{"formula": "Ge4TeSe3", "sg": "R3m", "case": "holes", "xc": "r2SCAN+SOC", "remark": "The undoped crystal's own electrons and holes change the coefficient by 10 μV/K or more up to 10¹⁸ per cm³ at 300 K, up to 10¹⁹ at 600 K and up to 10²⁰ at 900 K, and the second set's often at heavier doping and lower temperature too. Those values hang on the gap, and on giving electrons and holes the same relaxation time. r2SCAN usually makes a gap too narrow. HSE06 gives these bands a gap of 0.21 eV", "Seebeck coefficient at 600 K (doping 1e+18 per cm³) [μV/K]": 4, "Seebeck coefficient at 600 K (doping 1e+19 per cm³) [μV/K]": 139, "Seebeck coefficient at 600 K (doping 1e+20 per cm³) [μV/K]": 191, "Seebeck coefficient at 600 K (doping 1e+21 per cm³) [μV/K]": 70}
{"formula": "TaIrSi", "sg": "Pnma, no. 62", "case": "free holes", "xc": "HSE06+SOC", "Seebeck coefficient at 600 K (doping 1e+18 per cm³) [μV/K]": -6, "Seebeck coefficient at 600 K (doping 1e+19 per cm³) [μV/K]": -6, "Seebeck coefficient at 600 K (doping 1e+20 per cm³) [μV/K]": -5, "Seebeck coefficient at 600 K (doping 1e+21 per cm³) [μV/K]": 1}
{"formula": "AgPtAsS2", "sg": "Cmc21", "case": "holes", "xc": "r2SCAN+SOC", "remark": "The undoped crystal's own electrons and holes change the coefficient by 10 μV/K or more up to 10¹⁸ per cm³ at 300 K, up to 10¹⁹ at 600 K and up to 10²⁰ at 900 K, and the second set's often at heavier doping and lower temperature too. Those values, of which some even have their sign reversed, hang on the gap, and on giving electrons and holes the same relaxation time. r2SCAN usually makes a gap too narrow. HSE06 gives these bands a gap of 0.69 eV", "Seebeck coefficient at 600 K (doping 1e+18 per cm³) [μV/K]": -75, "Seebeck coefficient at 600 K (doping 1e+19 per cm³) [μV/K]": 125, "Seebeck coefficient at 600 K (doping 1e+20 per cm³) [μV/K]": 161, "Seebeck coefficient at 600 K (doping 1e+21 per cm³) [μV/K]": 81}
{"formula": "Hg2OCl", "sg": "C2/c", "case": "electrons", "xc": "r2SCAN+SOC", "Seebeck coefficient at 600 K (doping 1e+18 per cm³) [μV/K]": -687, "Seebeck coefficient at 600 K (doping 1e+19 per cm³) [μV/K]": -489, "Seebeck coefficient at 600 K (doping 1e+20 per cm³) [μV/K]": -292, "Seebeck coefficient at 600 K (doping 1e+21 per cm³) [μV/K]": -104}